Computed values

When Rh$_{40}$Be$_{19}$Si$_{21}$ in I4/m is calculated with r2SCAN, the total magnetic moment per atom is 0.0 μB/atom.
When Ba$_{2}$YBiO$_{6}$ in R$\bar{3}$ is calculated with r2SCAN+rVV10, the density is 7.07 g/cm3, the E$_{hull}$ (compound itself excluded from the hull) is -99 meV/atom and the cohesion energy is 5.59 eV per atom.
When KTeF$_{5}$ in Pbcm is calculated with HSE06, the computed E$_{g}$ is 6.9 eV.
We ran r2SCAN+rVV10 on Ag$_{4}$WTe$_{4}$ in P$\bar{3}$m1 and found that its total magnetic moment per atom is 0.0 μB/atom.
When wurtzite BeSe in P63mc is calculated with r2SCAN+rVV10, the density is 4.28 g/cm3 and the cohesion energy is 4.23 eV per atom. Experiment gives BeSe (F-43m) a cohesive energy of 725 kJ/mol (heats of formation). Experiment gives BeSe (zincblende, F-43m) a density of 4.32 g/cm³ (calculated (X-ray) density).
When Rb3TaS6 in P21 is calculated with HSE06, the computed E$_{g}$ is 0.0 eV.
We ran r2SCAN on MgTi$_{2}$O$_{4}$ in R3m and found that its highest magnetic moment on any atom is 0.63 Bohr magnetons, its volume magnetization μ$_{0M}$ is 0.00 T, its absolute value of the spin polarization at E$_{F}$ is 0.00 % and its min(E$_{non}$-FM) − E$_{FM}$ is -11 meV per magnetic atom.
When NaCaCrVO$_{4}$ in P2/m is calculated with r2SCAN, the incompressibility is 144 GPa.